Calculated properties

ZrCu3 (space group C2/m), neutral B interstitial, 36-atom cell by HSE06 hybrid DFT => DOS near EF (about ±0.4 eV) 0.593 states/eV per atom
(112̄0)-oriented Fe₃Co₅ surface (space group P3m1), 6.1 Å thick film by HSE06 hybrid DFT => workfunction 4.05 eV
Cd3Hg2STe4 (space group R3m), In substituting for Hg (next to 4 Te), 1 in 8 by r2SCAN meta-GGA => calculated electronic gap between occupied and empty levels 0.000 eV
Nb₆NiCu (space group I4/mmm), neutral nickel vacancy (V_Ni), calculated in a cell of 32 atoms by r2SCAN meta-GGA => mean radial shift ⟨Δr⟩ of the defect's first neighbours (negative if inward) -0.018 angstrom, maximum atomic displacement in the host lattice 0.036 angstrom